Q: What does PBEsol give for orthorhombic scandium tantalum oxide (ScTaO4) (Pnc2)?
A: The mean electron mass is 1.38 m_e.

Q: What does PBE+D3(BJ) give for monoclinic indium gallium aluminum oxide (InGaAl2O6) (Cm) ((100)-plane biaxial strain: +4.5%, cell clamped out of plane)?
A: The mean electron mass is 0.28 m_e.

Q: What does PBEsol give for MgCd2ZnS4 (P3m1)?
A: The mean electron mass is 0.17 m_e.

Q: What does PBEsol give for wurtzite GaP (P6_3mc) (uniaxially strained by +1% along [1-100])?
A: The mean electron mass is 0.17 m_e.
In the lab, GaP (F-43m) shows an electron mass of 0.25 m_e (n-type, cyclotron mass, B along [100], pulsed-field cyclotron resonance).

Q: What does revTPSS give for monoclinic cadmium aluminum gallium sulfide (Cd2Al3GaS8) (C2) (+4.5% isotropic strain within the (010) plane)?
A: The mean electron mass is 0.24 m_e.

Task: estimate the PBE+D3(BJ) result for trigonal ordered SnS0.5Se1.5 (P-3m1).
Answer: mean electron mass 0.30 m_e

Task: estimate the rev-vdW-DF2 result for WMoTe4 (P-6m2) (+1.5% biaxial strain in the (0001) plane) (remark: doubtful).
Answer: mean electron mass 0.79 m_e

Q: What does PBE give for orthorhombic hafnium zirconium titanium oxide (HfZrTi2O8) (Pmmm) (+1% isotropic strain within the (001) plane) (remark: doubtful)?
A: The mean electron mass is 1.03 m_e.

Q: What does r2SCAN give for monoclinic indium gallium aluminum nitride (In4GaAlN6) (Cm) (uniaxially strained by -3.6% along [100])?
A: The mean electron mass is 0.11 m_e.

Q: What does PBEsol give for orthorhombic lithium tantalum oxide (Li3TaO4) (Pmn2_1) (uniaxially strained by +0.5% along [001])?
A: The mean electron mass is 0.67 m_e.

Task: estimate the LDA result for orthorhombic ordered In0.8Ga0.2P (Imm2) (uniaxially strained by -2.4% along [001]).
Answer: mean electron mass 0.06 m_e

Task: estimate the PBEsol result for orthorhombic manganese sulfide (MnS) (Cmc2_1) (uniaxial strain ∥ [100]: +1.5%, transverse dimensions constant) (remark: doubtful).
Answer: mean electron mass 2.17 m_e